Simulation summary

[PBE+D3] Bi8TeSe5 (P2/m) (remark: doubtful: it includes the strain energy of another functional's geometry): energy relative to the composition-weighted average of Bi₄Te₃ and Bi₄Se₃ in their R3̄m forms = 12.40 meV per atom